ZrNiIrZn (space group I-4m2) was studied in DFT-r2SCAN, where its average volume per atom equals 14.9 Å³ per atom.

BaNi2P3 (space group Cmcm) was studied in DFT-r2SCAN, where its average volume per atom equals 19.4 Å³ per atom.

La8ZnGa2 (space group C2/m) was studied in DFT-r2SCAN, where its average volume per atom equals 30.8 Å³ per atom.

Cs4AgAuBr2 (space group I4/mmm) was studied in r²SCAN+rVV10, where its average volume per atom equals 47.5 Å³ per atom.

Ca2Pt4SnSi3 (space group P-4m2) was studied in DFT-r2SCAN, where its average volume per atom equals 18.5 Å³ per atom.

YCo3Sn2 (space group P6/mmm) was studied in DFT-r2SCAN, where its average volume per atom equals 17.5 Å³ per atom.

Tl3RuO7 (space group Pbam) was studied in DFT-r2SCAN, where its average volume per atom equals 13.2 Å³ per atom.

Within r²SCAN+rVV10, RbHgAuS2 (space group P2/c) is found to have an average volume per atom of 27.3 Å³ per atom.